Calculated properties

compound; space group; system; method; remark; result
HgGaSe₂; I4/mcm; 6 GPa; DFT (PBEsol); -; computed band gap Eg 0.0 eV
Y₅O₇; C2/m; -; DFT (r2SCAN); -; near-Fermi-level density of states (DOS, window half-width ≈ 0.4 eV) 0.124 states/eV per atom
ZrRhGa; P-62m; -; r2SCAN+SOC; -; formation enthalpy -0.9 eV/atom
MoSn₃S₆Se₂; C2/m; -; MACE-MPA-0 (machine-learned potential); -; "GH 19.93 GPa; Young's modulus (Voigt–Reuss–Hill average) 49.35 GPa; νH 0.238; longitudinal wave velocity of the polycrystalline aggregate 3.562 km s⁻¹; transverse wave speed cT in a polycrystalline solid 2.089 km s⁻¹; elastic Debye temperature θD 238.0 K"
TaSi₅CGe₅; P3m1; -; rev-vdW-DF2; -; near-Fermi-level density of states (DOS, window half-width ≈ 0.4 eV) 0.396 states/eV per atom
Cs₄BiAsO₅; Cm; -; DFT (r2SCAN); -; mean As-site bond distance (CN = 3) 1.773 Å
CrAl₃; I4/mmm; uniaxially strained by +1% along [001]; PBEsol+DMFT; not the ground state; "largest lasting magnetic moment of any d shell in the paramagnetic regime 2.041 μB; largest instantaneous d-shell magnetic moment 2.691 μB"
AlAgF₆; R3̄; uniaxially strained by -2% along [0001]; PET-OMAD-S (machine-learned potential); -; "E(ε) − E(0) 0.825 meV atom⁻¹; uniaxial stress (tension positive) -1.165 GPa"
ordered Hg₀.₄Cd₀.₆Te; R3m; (112̄0) biaxial strain, ε∥ = +2%, ε⊥ = 0; DFT (r2SCAN); doubtful: the gap is so narrow that the bands may be crossed or inverted; computed smallest direct gap 0.141 eV
HoCsSe₂; R3̄m; -; DFT (r2SCAN); -; net spin moment 1.0 Bohr magnetons per atom
La2YO2; I4/mmm; -; HSEsol+SOC; doubtful: the k-mesh, or the interpolation on it, may be too coarse; near-Fermi-level density of states (DOS, window half-width ≈ 0.2 eV) 0.592 states/eV per atom
Al₆Si₅; R3̄c; in the Al₆Ge₅ lattice; DFT (PBEsol); -; K0 65 GPa